We ran r2SCAN+rVV10 on P21/c Hf0.25Zr0.75O2 with 6.25% of the cations replaced by La, charge-balanced by O vacancies at 1.56% site concentration (zero pressure, one Zr23Hf7La2O63 SQS) and found that its Q_Bader(La), mean is 2.14 e, its Q_Bader(Zr), mean is 2.67 e, its Q_Bader(Hf), mean is 2.72 e and its Q_Bader(O), mean is -1.35 e.